First-principles data

With r2SCAN+SOC, we obtain for a neutral Ge-on-Ag antisite (site 2 of 2) in Pd12Ag3Ge in P4/mmm (32-atom cell) a density of states within about 0.4 eV of the Fermi level of 0.748 states/eV per atom.
Calculations on a neutral V_Al center (site 1 of 2) in Al2In2N3P in P3m1 (32-atom cell) with OFR2 yield a density of states within about 0.4 eV of the Fermi level of 0.204 states/eV per atom.
Calculations on an Ag_Ir center (site 2 of 3) in Ir5V3 in Amm2 (1 in 20) with HSE06 hybrid DFT yield a density of states within about 0.4 eV of the Fermi level of 0.527 states/eV per atom.
Calculations on an Al_Ni center (site 5 of 5) in Ni12VSb3 in P4/mmm (8.33% Al) with N12 yield a density of states within about 0.4 eV of the Fermi level of 0.776 states/eV per atom.
Calculations on Lu substituting for Sc in Sc2SnAs in R-3m (1 in 14) with optB88-vdW yield a density of states within about 0.4 eV of the Fermi level of 0.391 states/eV per atom.
With HSE06 hybrid DFT, we obtain for a neutral V_Ga center in GaFe4Ti5 in P4/mmm (40-atom cell) a density of states within about 0.4 eV of the Fermi level of 0.256 states/eV per atom.
Calculations on a Te_Sb center in Ga4NP2Sb in Pmm2 (1 in 4) with DFT-LDA yield a density of states within about 0.4 eV of the Fermi level of 0.148 states/eV per atom.
Calculations on a neutral V_S center (next to 1 Ag and 3 Ni) in AgNi6S8 in R-3 (30-atom cell) with r2SCAN+rVV10 yield a density of states within about 0.4 eV of the Fermi level of 0.539 states/eV per atom.
With SOGGA, we obtain for Al7Cu2Y2La in C2/m a density of states within about 0.4 eV of the Fermi level of 0.412 states/eV per atom.
Calculations on a neutral Sn-on-Pd antisite in YPd2Sn in P63/mmc (32-atom cell) with r2SCAN+SOC yield a density of states within about 0.4 eV of the Fermi level of 0.458 states/eV per atom.
With DFT (PBEsol), we obtain for an Ag_Rh center in Rh3Ti in Pm-3m (1 in 24) a density of states within about 0.4 eV of the Fermi level of 0.862 states/eV per atom.
With DFT (PBEsol), we obtain for a neutral Ge_B center in Nb2BGe in P63/mmc (32-atom cell) (remark: doubtful) a density of states within about 0.4 eV of the Fermi level of 0.447 states/eV per atom.
Calculations on a Nb_Ta center in TaSiC2 in P-4m2 (1 in 8) with MVS yield a density of states within about 0.4 eV of the Fermi level of 0.248 states/eV per atom.
With DFT (PBEsol), we obtain for a Ge_Ga center (site 1 of 2) in Ga4ZnMn5 in P4/mmm (12.5% Ge) a density of states within about 0.4 eV of the Fermi level of 0.583 states/eV per atom, a spin polarisation near the Fermi level of -30.20 %, a net spin moment of the cell of 24.34 μB and a largest spin moment on one atom of 2.593 μB.
Calculations on a neutral V_N center (next to 2 Mg, 3 Sc and 1 Ta) in TaSc2MgN4 in P2/m (32-atom cell) with r2SCAN+SOC yield a density of states within about 0.4 eV of the Fermi level of 0.187 states/eV per atom.
With DFT (PBEsol), we obtain for Mn substituting for Ti in TiNiCuZn in F-43m (1 in 8) a density of states within about 0.4 eV of the Fermi level of 0.682 states/eV per atom, a spin polarisation near the Fermi level of -3.55 %, a net spin moment of the cell of 2.9 μB and a largest spin moment on one atom of 3.164 μB.
With DFT-LDA, we obtain for a Sc_Ta center in B1 tantalum carbide (1 in 27) a density of states within about 0.4 eV of the Fermi level of 0.297 states/eV per atom.
Calculations on WRb2ClBr5 in I4mm with optB88-vdW yield a density of states within about 0.4 eV of the Fermi level of 0.817 states/eV per atom.
With HISS, we obtain for InIr2Sc4 in R-3m a density of states within about 0.4 eV of the Fermi level of 0.355 states/eV per atom.
With DFT-LDA, we obtain for CePdSb2 in P4/nmm a density of states within about 0.4 eV of the Fermi level of 2.404 states/eV per atom.
With HSE06 hybrid DFT, we obtain for Ir substituting for Hf in rock-salt HfC in Fm-3m (1 in 16) a density of states within about 0.4 eV of the Fermi level of 0.186 states/eV per atom.
Calculations on a Sb_Bi center in Sc4BBi2 in I4/mmm (1 in 10) with r2SCAN meta-GGA yield a density of states within about 0.4 eV of the Fermi level of 0.590 states/eV per atom.
With HSE03, we obtain for a Pb_Mg center in MgSrBa2 in P4/mmm (1 in 8) a density of states within about 0.4 eV of the Fermi level of 1.085 states/eV per atom.
Calculations on Cu2ScO4 in I41/a with r2SCAN meta-GGA yield a density of states within about 0.4 eV of the Fermi level of 0.254 states/eV per atom, a spin polarisation near the Fermi level of 89.49 % and a largest spin moment on one atom of 0.340 μB.